DFT results

PBE+D3(BJ) run on BiSbO4 (bismuth antimonate) [#14], -1.5% (001) biaxial strain finished: mean electron mass = 0.49 m_e